Calculated properties

Compound  System  Functional  Remark  Quadrupole coupling C_Q of ¹⁷O [MHz]
amorphous InGaZnO4 of low density (5.53 g/cm³)  O atom (bonded to 1 In, 2 Ga and 1 Zn; 3.97 Å from the defect) at an O vacancy holding two H (charge 0; as two H on metals; the missing O was bonded to 2 In and 1 Zn; nearest metals In at 2.0 Å, Zn at 2.1 Å, In at 2.1 Å, Zn at 3.6 Å and Zn at 3.6 Å)  HSE06 on r²SCAN geometries  such values missed their lab check; a learned potential made the glass  4.09